Calculated properties

- Cs$_3$BrI$_2$ (space group P4/mmm): MACE-MPA-0 (machine-learned potential) V/N 48.0 Å3/atom
- ZrNb$_2$IrSi$_4$ (space group Pm): PET-OMAD-S (machine-learned potential) V/N 15.2 Å3/atom
- Sr$_2$ZrPbO$_6$ (space group P4/mmm): r²SCAN V/N 14.6 Å3/atom
- MnCo8Ni (space group P3m1): GGA-PBEsol (remark: doubtful) V/N 10.3 Å3/atom
- Ti$_8$N$_5$ (space group P-4m2), -0.75% biaxial strain in the (100) plane: PET-MAD-S 1.6 (machine-learned potential) V/N 11.4 Å3/atom
- Na2CuBr3 (space group P-3m1): GGA-PBEsol V/N 23.0 Å3/atom
- Zn$_2$GeSiN$_4$ (space group Pc), +1% biaxial strain in the (100) plane: GGA-PBE V/N 11.3 Å3/atom
- Cd2ZnTe3 (space group I-4m2): PET-MAD-S 1.6 (machine-learned potential) V/N 32.8 Å3/atom